First-principles data

formula & case & method & remark & minimum Mo–Mo bond length [Å] & Mo-Mo bond length (max) [Å] & minimum substrate–adsorbate bond length d(Mo–C) [Å] & d$_{max}$(Mo–C_ads) [Å] & substrate–adsorbate bond distance d(Mo–Co) [Å] \\
\hline
clean (110) surface of molybdenum & surface Mo atom (bonded to 10 Mo, and to 2 C and Co of the adsorbate; 0.2 Å above the adsorbate-free surface's top heavy atom; one of 3 alike) beside intact adsorbed CoCp2, coverage 0.89 per nm² & r2SCAN+rVV10 & partly dissociated, with a bond stretched by over 18% & 2.68 & 3.23 & 2.26 & 2.40 & 2.88 \\